First-principles data

(30-31)-oriented BaPt2Au3 surface (space group P6/mmm, no. 191)
functional: r²SCAN
electron work function: 4.1 eV

(041)-oriented Mn2GaB2 surface (space group Cmmm, no. 65)
functional: r²SCAN
electron work function: 4.6 eV